First-principles data

- Lu4HfO8 in Cmc2_1: PBE0 formation energy from the elements -3.66 eV atom⁻¹